DFT results

AM05 gives the (11-20) surface of CuPt-ordered InAlP2 in R3m (8.0 Å film) an ionisation energy of 5.47 eV. rev-vdW-DF2 gives cubic Mg4Li4AsP3 in P-43m an effective mass of electrons of 0.30 m0. DFT-PBE gives MgZn3Te4 in P-43m a length of lattice vector a of 6.265 angstrom. PET-OMAD-S (machine-learned potential) gives Pb4Sn4S4TeSe3 in I4/mmm a cell volume per atom of 26.7 Å3/atom. DFT-PBEsol predicts that monoclinic VNbTi2Ta4B8 in C2/m has an average DOS within approximately ±0.4 eV of the Fermi level of 0.255 states/eV per atom and an E_mix (ref. Ta2TiVB4 and Ta2TiNbB4, both P2/m) of 5.193 meV/atom. SevenNet-0+D3(BJ) (machine-learned potential) gives rhombohedral Ga2InAlO6 in R3 a bulk elastic modulus of 193 GPa. DFT-PBEsol gives Ti substituting for Cr in A15 Cr3Si (substitution level 1/24) an average DOS within approximately ±0.4 eV of the Fermi level of 0.659 states/eV per atom. DFT-PBEsol gives the (11-20) facet of rhombohedral SrBaNF in R3m (film 3.8 angstroms in thickness) an ionisation energy of 2.03 eV. DFT-PBE gives a neutral Hf monovacancy in orthorhombic MoHfC in Pnma (24-atom supercell) a mean outward NN displacement Δr around the defect of -0.022 angstrom and a largest host-atom relaxation distance of 0.110 angstrom. DFT-PBEsol gives Mg substituting for Sc (site 3 of 3) in monoclinic GaInSc3N5 in Cm (substitution level 1/9) a length of lattice vector a of 10.48 angstrom, a unit cell dimension b of 3.151 angstrom, a c-axis lattice parameter of 7.680 angstrom, an average bond length at the dopant site (6 nearest neighbors) of 2.245 angstrom and a ΔV_atom/V_atom of -0.490 %. DFT-HSE06 gives the (11-20) facet of rhombohedral Co2TiHfSb2 in R3m (film 8.4 angstroms in thickness) an ionisation energy of 4.49 eV. DFT (LDA) predicts that I substituting for Se (next to 2 Ti and 1 Zr) in a sheet of ZrTiSe2Te2 (25% I) (remark: doubtful) has a work function φ of 4.96 eV.